crystal  system  theory  remark  result
surface product of Ru(tmm)(CO)₃ + O-H* → O-Ru(CO)₃(tmm·H)* on a-SiO₂ with 4.1 OH sites per square nanometer  reaction Ru(CO)3(tmm·H)* + H2 → RuH(CO)3* + tmm·H2, supercell area 1.45 nm², p_gas = 10 Pa  transition-state theory on rev-vdW-DF2//r2SCAN+rVV10  not checked against measurements; one patch of a glass that a learned potential made; the slab has a lower form  log10 of the net rate per site in s⁻¹, ignoring competing reactions (150 °C) -10.2; log10 of the net rate per site in s⁻¹, ignoring competing reactions (250 °C) -7.6; log10 of the net rate per site in s⁻¹, ignoring competing reactions (350 °C) -5.8; log10 of the net rate per site in s⁻¹, ignoring competing reactions (450 °C) -4.5
amorphous Si₃N₄ with 4.3 NH₂ and 4.3 NH per 100 Å² of surface  reaction [C5H7O2]* + WF6 → F* + [C5H7O2]WF5 at a full inhibitor layer of acetylacetone (enol) (bound by Hacac + NH2* → C5H7O2* + NH3; 3.4 per nm²), supercell area 1.16 nm², p_gas = 10 Pa  transition-state theory on rev-vdW-DF2//r2SCAN+rVV10  not checked against measurements; a higher saddle may lie on the way; an unconfirmed saddle; its edge-sharing tetrahedra may be unusually reactive; its electronic state is in doubt; one patch of a glass that a learned potential made; the slab has a lower form; with estimated vibrations  log10 of the net rate per site in s⁻¹, ignoring competing reactions (250 °C) -27.4; log10 of the net rate per site in s⁻¹, ignoring competing reactions (400 °C) -21.1; log10 of the net rate per site in s⁻¹, ignoring competing reactions (550 °C) -17.0
Cu(111) (clean surface)  reaction [C2H5S]* + HfCl4 → Cl* + [C2H5S]HfCl3 at a full inhibitor layer of ethanethiol (bound by EtSH → C2H5S* + ½ H2; 6.1 per nm²), supercell area 1.48 nm², p_gas = 10 Pa  transition-state theory on r2SCAN+rVV10  not checked against measurements; a lower path may exist; from a constrained structure, not a true saddle; the separated products may be too high; the top may be a constrained point on the way into the layer; with estimated vibrations  log10 of the net rate per site in s⁻¹, ignoring competing reactions (150 °C) -9.7; log10 of the net rate per site in s⁻¹, ignoring competing reactions (250 °C) -7.9; log10 of the net rate per site in s⁻¹, ignoring competing reactions (350 °C) -6.6
a-Al₂O₃ slab with 7.2 surface OH per nm²  reaction C4H11O3Si* + H* → C4H10 + H2O3Si* at a full inhibitor layer of butyltrihydroxysilane (bound by Si(nBu)(OH)3 + OH* → SiC4H11O3* + H2O; 3.6 per nm²), A = 1.11 nm² per cell  transition-state theory on optB88-vdW//r2SCAN+rVV10  r2SCAN+rVV10 missed its lab check on layers' densities and losses; a higher saddle may lie on the way; one patch of a glass that a learned potential made; the slab has a lower form  log10 of the net rate per site in s⁻¹, ignoring competing reactions (150 °C) -9.4; log10 of the net rate per site in s⁻¹, ignoring competing reactions (250 °C) -5.2; log10 of the net rate per site in s⁻¹, ignoring competing reactions (350 °C) -2.3; log10 of the net rate per site in s⁻¹, ignoring competing reactions (450 °C) -0.2